Computed values

## NiRuF6 [R-3, No. 148]
r²SCAN+U results
net moment: 0.00 μB per atom

## elemental silicon [P3121, No. 152]
DFT-HSE06 results
calculated least direct gap: 2.11 eV
observed: Si (Fd-3m): smallest direct gap 3.5 eV (approximate value)